## NiCuAl₄ (space group P3m1, #156), -2% biaxial strain in the (10-10) plane
DFT (r2SCAN) results
remark: doubtful
energy relative to the unstrained cell: 8.037 meV/atom